TaNbO₅ (tantalum niobium oxide) (#6), external pressure of 3 GPa; DFT (r2SCAN); longest distance from Ta to its first shell of neighbours 2.167 Å; change in volume -1.321 %